1. K-Ag-In compound KAg4In6 in P-6m2: DFT (LDA) c33 97.68 GPa, c44 25.08 GPa, ν (Hill average) 0.360, isotropic aggregate VP 3.382 km/s, transverse sound velocity vt of the polycrystalline aggregate 1.581 km/s, Debye temperature from elastic constants 188.2 K
2. HfSSe in P-3m1: PBE+D3(BJ) c33 45.18 GPa, c44 13.01 GPa